Computed values

Within HSE06 ΔSCF, a C atom (bonded to 1 F at 1.42 Å and 3 Si at 1.87 to 1.89 Å; bonded to the added F; 0.9 Å into the 4H-SiC from the interface at the C face (000-1) of 4H-SiC) at a C dangling bond (backed by three Si) with added F (charge 0; 0.2 Å into the 4H-SiC from the interface at the C face (000-1) of 4H-SiC) in a stack of SiO2 on the polar faces of 4H-SiC (remark: atoms' shifts narrowly missed their lab check; one small model of the interface) is found to have a C 1s binding energy shift with respect to the average in the interior of defect-free 4H-SiC of 2.11 eV.
A C atom (in CH3O3S; bonded to 3 H and S) of the adsorbed product of the step OH* + MeSO3H → O3SMe* + H2O on surface-hydroxylated anatase TiO₂(001) (4.7 OH_t/nm²) (surface coverage 0.78 nm⁻²) was studied in PBEsol ΔSCF on r2SCAN+rVV10 geometries (remark: not checked against measurements; the real surface's full reconstruction is left out; the product may have lower forms), where its C 1s CLS (ref.: C bonded to 3 H and S in MeSO3H gas) equals -1.04 eV.
A C atom (in C10H10Co2O4; bonded to O and Co, and to Rh of the surface) of reacted dicobalt hexacarbonyl tert-butylacetylene (split into C10H10Co2O4 (on Rh) and 2 × CO (on Rh)) on bare Rh(111) (coverage 1.01 per nm²) was studied in r2SCAN ΔSCF on r2SCAN+rVV10 geometries (remark: not checked against measurements; other products may be lower), where its core-level C 1s binding-energy shift (relative to C bonded to O and Co in gaseous CCTBA, a mean over 6 such atoms, after adding the adsorbate-free surface's work function) equals -2.67 eV, its initial-state part of the C 1s shift (relative to C bonded to O and Co in gaseous CCTBA, a mean over 6 such atoms, after adding the adsorbate-free surface's work function) equals -0.06 eV and its final-state (screening) part of the C 1s shift (relative to C bonded to O and Co in gaseous CCTBA, a mean over 6 such atoms, after adding the adsorbate-free surface's work function) equals -2.61 eV.
Within PBEsol ΔSCF on r2SCAN+rVV10 geometries, a C atom (in C4H14N2OZr; bonded to 3 H and N; one of 4 alike) of the adsorbed product of the step O-Zr(NMe2)3* + H2O → O-Zr(NMe2)2(OH)* + HNMe2 (earlier: Zr(NMe2)4 binds at O-H and loses NMe2 as HNMe2) on am-Ta₂O₅ with a surface OH concentration of 4.7 per nm² (surface coverage 0.79 nm⁻²) (remark: not checked against measurements; one small patch, and a learned potential made the glass; the surface is metastable, as it has a lower form; one NMe2 had taken a further hydrogen beforehand, which the equation doesn't show; the product may have lower forms) is found to have a C 1s core-level shift (CLS) vs. gas-phase Zr(NMe2)4 C bonded to 3 H and N, mean of 8 alike atoms of -0.35 eV.
A C atom (bonded to O and 3 C; one of 4 alike) of intact adsorbed Hf(OtBu)4 on clean (111) surface of copper (surface coverage 0.67 nm⁻²) was studied in PBEsol ΔSCF on r2SCAN+rVV10 geometries (remark: not checked against measurements; a charge-transfer final state, so the main line may lie higher), where its core-level C 1s binding-energy shift (relative to C bonded to O and 3 C in gaseous Hf(OtBu)4, after adding the adsorbate-free surface's work function) equals -0.21 eV.
A C atom (in C6H16NSi; bonded to 3 H and C; one of 4 alike) of reacted SiH3(NiPr2) (split into C6H16NSi (on O) and H (on Si)) on amorphous SiO2 with 4.1 OH per nm² (coverage 0.69 per nm²) was studied in HSE06 ΔSCF on r2SCAN+rVV10 geometries (remark: not checked against measurements; one small patch, and a learned potential made the glass; the surface is metastable, as it has a lower form; other products may be lower), where its C 1s CLS vs. the C site with 3 H and one C as bonded neighbors in gas-phase SiH₃(NiPr₂) equals -0.16 eV.
A C atom (in C8H13Pt; bonded to H and 2 C; C-C 1.37 to 1.42 Å) of reacted Pt(MeCp)Me3 (split into C8H13Pt (on Ge and Si) and CH3 (on Si)) on clean Si₀.₅Ge₀.₅(100)-p(2×2) with buckled dimers (surface coverage 0.82 nm⁻²) was studied in r2SCAN ΔSCF on r2SCAN+rVV10 geometries (remark: not checked against measurements; one random arrangement of the alloy; other products may be lower; less sure, as electrons probably drifted into a level that the hole pulls down), where its core-level C 1s binding-energy shift (relative to C bonded to H, 2 C and Pt in gaseous Pt(MeCp)Me3, C-C 1.43 Å, C-Pt 2.33 Å) equals -0.63 eV and its final-state (screening) part of the C 1s shift (relative to C bonded to H, 2 C and Pt in gaseous Pt(MeCp)Me3, C-C 1.43 Å, C-Pt 2.33 Å) equals -1.44 eV.
Within r2SCAN ΔSCF on r2SCAN+rVV10 geometries, a C atom (in C5H5Co; bonded to H, 2 C and Co; one of 5 alike) of the adsorbed product of the step Co(C5H5)(CO)* → Co(C5H5)* + CO* (earlier: CoCp(CO)2 dissociates at its bond to CO) on clean (111) surface of platinum (surface coverage 0.94 nm⁻²) (remark: not checked against measurements; the program warned about the relaxation's electronic state; the product may have lower forms) is found to have a core-level C 1s binding-energy shift (relative to C bonded to H, 2 C and Co in gaseous CoCp(CO)2, after adding the adsorbate-free surface's work function) of -1.18 eV, an initial-state part of the C 1s shift (relative to C bonded to H, 2 C and Co in gaseous CoCp(CO)2, after adding the adsorbate-free surface's work function) of 1.10 eV and a final-state (screening) part of the C 1s shift (relative to C bonded to H, 2 C and Co in gaseous CoCp(CO)2, after adding the adsorbate-free surface's work function) of -2.28 eV.
Within HSE06 ΔSCF on r2SCAN+rVV10 geometries, a C atom (in a molecule with no bond to the surface; bonded to 3 H and Pt; one of 3 alike) of intact adsorbed Pt(MeCp)Me3 on am-Al₂O₃ with a surface OH concentration of 7.2 per nm² (surface coverage 0.90 nm⁻²) (remark: not checked against measurements; one small patch, and a learned potential made the glass; the surface is metastable, as it has a lower form) is found to have a core-level C 1s binding-energy shift (relative to C bonded to 3 H and Pt in gaseous Pt(MeCp)Me3) of -0.54 eV.
A C atom (bonded to H, C and 2 Co) of intact adsorbed dicobalt hexacarbonyl tert-butylacetylene on hydroxylated m-ZrO₂(1̄11) slab with 4.5 bridge-bonded OH per nm² of surface (surface coverage 0.75 nm⁻²) was studied in HSE06 ΔSCF on r2SCAN+rVV10 geometries (remark: not checked against measurements; at best metastable, as a reacted form is lower; less sure, as electrons probably drifted into a level that the hole pulls down), where its core-level C 1s binding-energy shift (relative to C bonded to H, C and 2 Co in gaseous CCTBA) equals -0.83 eV.
Within r2SCAN ΔSCF on r2SCAN+rVV10 geometries, a C atom (bonded to 2 H, O and C) of intact adsorbed EtOH on bare a-HfO₂ surface (surface coverage 0.84 nm⁻²) (remark: not checked against measurements; one small patch, and a learned potential made the glass; at best metastable, as a reacted form is lower) is found to have a ΔE_B C 1s (ref. C bonded to 2 H, O and C in gaseous EtOH) of -0.39 eV, an initial-state part of the C 1s shift (relative to C bonded to 2 H, O and C in gaseous EtOH) of 0.99 eV and a final-state (screening) part of the C 1s shift (relative to C bonded to 2 H, O and C in gaseous EtOH) of -1.38 eV.
A C atom (in C12H30N4W; bonded to 3 H and N; one of 4 alike) of reacted W(NtBu)2(NMe2)2 (split into C10H24N3W (on N and Ta) and C2H6N (on Ta)) on clean, distorted cubic TaN(100) surface (surface coverage 0.65 nm⁻²) was studied in r2SCAN ΔSCF on r2SCAN+rVV10 geometries (remark: not checked against measurements; the thin slab distorts; the surface is metastable, as it has a lower form; the slab is probably too thin, so it may be 0.4 eV off; other products may be lower), where its core-level C 1s binding-energy shift (relative to C bonded to 3 H and N in gaseous W(NtBu)2(NMe2)2, after adding the adsorbate-free surface's work function) equals -1.69 eV, its initial-state part of the C 1s shift (relative to C bonded to 3 H and N in gaseous W(NtBu)2(NMe2)2, after adding the adsorbate-free surface's work function) equals 0.41 eV and its final-state (screening) part of the C 1s shift (relative to C bonded to 3 H and N in gaseous W(NtBu)2(NMe2)2, after adding the adsorbate-free surface's work function) equals -2.10 eV.
Within RPBE ΔSCF on r2SCAN+rVV10 geometries, a C atom (bonded to H and 2 C, and to Ru of the surface; one of 3 alike) of intact adsorbed Pt(MeCp)Me3 on RuAl(110) (clean surface) (surface coverage 1.00 nm⁻²) (remark: not checked against measurements; partly dissociated, with a bond stretched by over 18%; at best metastable, as a reacted form is lower) is found to have a core-level C 1s binding-energy shift (relative to C bonded to H, 2 C and Pt in gaseous Pt(MeCp)Me3, a mean over 3 such atoms, after adding the adsorbate-free surface's work function) of -1.62 eV.
Within PBEsol ΔSCF on r2SCAN+rVV10 geometries, a C atom (in C2H5Zn; bonded to 3 H and C) of the adsorbed product of the step S-H* + ZnEt2 → S-ZnEt* + C2H6 on Ge(100)-(2×1), with one SH and one H on each dimer, and every SH on the same side of the row (coverage 0.78 per nm²) (remark: not checked against measurements; the product may have lower forms) is found to have a C 1s XPS binding-energy shift relative to C bonded to 3 H and C in gaseous diethylzinc (DEZ) of -1.05 eV.
A C atom (bonded to H, 2 C and Hf; one of 5 alike) of intact adsorbed HfCp2Cl2 on clean (0001) surface of ruthenium (surface coverage 0.99 nm⁻²) was studied in PBEsol ΔSCF on r2SCAN+rVV10 geometries (remark: not checked against measurements; partly dissociated, with a bond stretched by over 18%), where its core-level C 1s binding-energy shift (relative to C bonded to H, 2 C and Hf in gaseous HfCp2Cl2, after adding the adsorbate-free surface's work function) equals -0.99 eV.
Within r2SCAN ΔSCF on r2SCAN+rVV10 geometries, a C atom (in C4H14N3Zr; bonded to 3 H and N; one of 4 alike) of the adsorbed product of the step N-Zr(NMe2)3* + NH3 → N-Zr(NH2)(NMe2)2* + HNMe2 (earlier: Zr(NMe2)4 binds at N-H and loses NMe2 as HNMe2) on β-Si₃N₄(0001) (6.0 NH₂/nm², 6.0 NH/nm²) (surface coverage 0.67 nm⁻²) (remark: not checked against measurements; the product may have lower forms) is found to have a C 1s core-level shift (CLS) vs. gas-phase Zr(NMe2)4 C bonded to 3 H and N, mean of 8 alike atoms of -1.68 eV, an initial-state part of the C 1s shift (relative to C bonded to 3 H and N in gaseous Zr(NMe2)4, a mean over 8 such atoms) of -0.79 eV and a screening contribution to the C 1s CLS vs. C bonded to 3 H and N in gas-phase tetrakis(dimethylamido)zirconium, mean of 8 such atoms of -0.89 eV.